Computed values

CH3CH(CH3)CH3 on the Al-terminated (110) surface of D0₂₃ ZrAl3 by rev-vdW-DF2 → C–C bond length in the adsorbate 1.53 angstrom